First-principles data

BaBi2O4 in I4/mmm, #139 was studied in r²SCAN+rVV10, where its calculated band-gap energy equals 0.90 eV.
KCoO2 in I-42d, #122 was studied in PBE, where its E_form equals -1.22 eV/atom.
MgVMnH6 in F-43m was studied in r²SCAN, where its net magnetic moment μ equals 0.22 μB/atom.
LiFe2AsO6 in Pmn21, #31 (element: Li) was studied in r²SCAN+U, where its binding energy averaged over all Li atoms in the crystal equals 4.80 eV/atom, its average potential vs. Li metal for complete Li removal equals 4.80 V, its ΔV/V_0 on Li insertion (V_0 = volume of the Li-free host) equals 5.4 %, its energy above the convex hull of competing phases for the host emptied of all lithium equals 87 meV atom⁻¹ and its V_avg for complete Li removal equals 4.80 V.